DFT results

Crystal & Symmetry & Case & Method & DOS within ~0.4 eV of EF [states/eV per atom] \\
\hline
BaCa₂Mg & C2/m, No. 12 & Y at the Ba position, 1 out of 8 & r2SCAN+SOC & 1.043 \\